{"compound": "amorphous SiO2 with 4.1 OH per nm²", "system": "reaction PhSH → SPh* + H* (by S-H scission, opening one of the surface's Si-O bonds; PhSH = benzenethiol), 1.45 nm² cell, gas at 10 Pa", "method": "transition-state theory on r2SCAN+rVV10", "remark": "this method missed its lab check on sticking probabilities; one patch of a glass that a learned potential made; the slab has a lower form; with estimated vibrations", "log10 of the prefactor of the reaction from the adsorbed state in s⁻¹ (250 °C)": 11.1, "log10 of the rate constant of the reaction from the adsorbed state in s⁻¹ (250 °C)": -2.8}